DFT results

With MACE-MPA-0 (machine-learned potential), we obtain for PbRu₂O₆ (No. 162) a lowest zone-center optical phonon frequency (negative if imaginary) of 61.61 cm⁻¹.
Calculations on Mg₅LaAg₄ (No. 123) with PET-MAD-S 1.6 (machine-learned potential) yield a lowest zone-center optical phonon frequency (negative if imaginary) of 50.28 cm⁻¹.
Calculations on Y4PtZn2Al (R-3m) with PET-MAD-S 1.6 (machine-learned potential) yield a lowest zone-center optical phonon frequency (negative if imaginary) of 60.56 cm⁻¹.
With DFT (PBEsol), we obtain for PdGeBi (No. 12) a lowest zone-center optical phonon frequency (negative if imaginary) of 54.85 cm⁻¹.
Calculations on RuPdP (No. 216) with DFT (PBEsol) yield a lowest zone-center optical phonon frequency (negative if imaginary) of 241.3 cm⁻¹.
With EAM (force field), we obtain for Au₄Cu (No. 139) a lowest zone-center optical phonon frequency (negative if imaginary) of 51.63 cm⁻¹.
With EAM (force field), we obtain for AgCuAl (No. 107) (remark: doubtful: it relaxed to a cell whose proportions differ from the given one's by over 8%) a lowest zone-center optical phonon frequency (negative if imaginary) of 149.8 cm⁻¹.
With PET-MAD-S 1.6 (machine-learned potential), we obtain for FrK2As (Fm-3m) a lowest zone-center optical phonon frequency (negative if imaginary) of 43.14 cm⁻¹.
With DFT (PBEsol), we obtain for Ti₂V₂Ir (No. 139) a lowest zone-center optical phonon frequency (negative if imaginary) of 128.9 cm⁻¹.
Calculations on GaAlS₃ (No. 36) with PET-OMat-S+D3(BJ) (machine-learned potential) yield a lowest zone-center optical phonon frequency (negative if imaginary) of 62.62 cm⁻¹.
With PET-OMAD-S (machine-learned potential), we obtain for Ca₂Pd₆Ge₃ (No. 189) a lowest zone-center optical phonon frequency (negative if imaginary) of 84.14 cm⁻¹.
With DFT (PBEsol), we obtain for ordered Sr₀.₅Ca₂.₅Zn₂ (No. 123) a lowest zone-center optical phonon frequency (negative if imaginary) of 38.48 cm⁻¹.